{"compound": "otherwise H-terminated 4H-SiC(11-20)", "system": "reaction C2H4(g) → C2H4* (addition to dangling bonds; one C atom bonds to the bare site) at a bare Si atom, C-H at a neighbouring site, 1.07 nm² periodic surface cell", "method": "r2SCAN+rVV10", "r(C-Si), bond formed, in the product geometry [angstrom]": 1.93}
{"compound": "methylated a-SiO2 representing SiOCH, with surface densities of 2.8 nm⁻² for Si-CH3 and 1.4 nm⁻² for OH", "system": "reaction hexyne → C6H10(CH3)* (in which the surface's Si-C bond parts, with what it took from the surface in brackets; hexyne = 3-hexyne), 1.45 nm² periodic slab model", "method": "r2SCAN+rVV10", "remark": "one patch of a glass that a learned potential made; the slab may have a lower form", "d_C-Si (new bond, product state) [angstrom]": 1.87, "length of the new C-C bond in the product [Å]": 1.48}